A neutral Ni-on-Mn antisite in B2 NiMn (space group Pm-3m) (32-atom cell, Ni-rich) was studied in PET-OMat-S (machine-learned potential), where its formation energy E<sub>f</sub> equals 0.17 eV.
Within PBE+D3, a neutral H interstitial in CsHgF3 (space group P4/mmm) (under +2% of biaxial strain in the (001) plane, 30-atom cell, from the pure elements) (remark: doubtful: it includes the strain energy of another functional's geometry) is found to have a formation energy E<sub>f</sub> of 2.58 eV.
Within r2SCAN+D3(BJ)-ATM+SOC, neutral Sr<sub>Ca</sub> (site 2 of 3) in SrCa<sub>3</sub>Hg<sub>2</sub>Sn<sub>2</sub> (space group P-4m2) (32-atom cell, from the pure elements) (remark: doubtful: it includes the strain energy of another functional's geometry) is found to have a formation energy E<sub>f</sub> of -0.14 eV.
Neutral Sr<sub>i</sub> in BaSrNb<sub>2</sub>O<sub>6</sub> (space group P4/mmm) (30-atom cell, from the pure elements) was studied in SevenNet-l3i5 (machine-learned potential), where its formation energy E<sub>f</sub> equals 6.46 eV.
Within PBEsol, neutral V<sub>Si</sub> (10-fold site) in PdNiSi<sub>4</sub> (space group R-3m) (24-atom cell, from the pure elements) is found to have a formation energy E<sub>f</sub> of 0.69 eV.
Within PBE, neutral Te<sub>Se</sub> (site 1 of 2) in CsRbTeSe<sub>4</sub> (space group Cm) (28-atom cell, from the pure elements) (remark: doubtful: it includes the strain energy of another functional's geometry) is found to have a formation energy E<sub>f</sub> of 0.27 eV.
Within optB88-vdW, a neutral Se interstitial in W3MoS7Se (space group P3m1) (48-atom cell, from the pure elements) (remark: doubtful: it includes the strain energy of another functional's geometry) is found to have a formation energy E<sub>f</sub> of 3.81 eV.
Within PBEsol, neutral In<sub>Ga</sub> in In<sub>2</sub>Ga<sub>2</sub>Al<sub>3</sub>P<sub>7</sub> (space group I-4m2) (28-atom cell, from the pure elements) is found to have a formation energy E<sub>f</sub> of 0.45 eV.
Within PBE, neutral V<sub>Al</sub> in wurtzite AlN (space group P6<sub>3</sub>mc) (36-atom cell, N-rich) (remark: doubtful: it includes the strain energy of another functional's geometry) is found to have a formation energy E<sub>f</sub> of 6.06 eV.
Neutral V<sub>Cd</sub> in wurtzite CdSe (space group P6<sub>3</sub>mc) (36-atom cell, Cd-rich) was studied in SevenNet-0+D3(BJ) (machine-learned potential), where its formation energy E<sub>f</sub> equals 2.37 eV.
Within MACE-MPA-0 (machine-learned potential), neutral Zn<sub>Ga</sub> in InGaZnO<sub>4</sub> (space group R3m) (28-atom cell, from the pure elements) is found to have a formation energy E<sub>f</sub> of 1.85 eV.
Within PBE, neutral Ge<sub>Si</sub> in GeSi<sub>2</sub>N<sub>4</sub> (space group I-42d) (28-atom cell, from the pure elements) is found to have a formation energy E<sub>f</sub> of 2.38 eV.